Computed values

Task: estimate the DFT-LDA result for Ti6Co5Cu (Immm).
Answer: calculated energy gap 0.00 eV

Q: What does PBEsol+DMFT give for HfZrCoAs (001) (P21/m) (14.0 Å thick film)?
A: The maximum long-time d-shell magnetic moment in the paramagnetic phase is 0.156 μ_B, the largest instantaneous d-electron local moment is 1.446 μ_B and the ratio of the quasiparticle effective mass to the band mass is 1.105.